First-principles data

CrGe2O6 (P42/mnm) was studied in r2SCAN+U (remark: the magnetic order is undecided), where its largest local moment equals 1.75 μB, its volume magnetization μ_0M equals 0.00 T and its energy by which FM order is favored over the best competing order equals 0.0 meV per magnetic atom. Within r2SCAN+U, copper manganite (Imma) is found to have a largest local moment of 3.46 μB, an absolute spin polarisation at the Fermi level of 100 % and an energy by which FM order is favored over the best competing order of 8 meV per magnetic atom.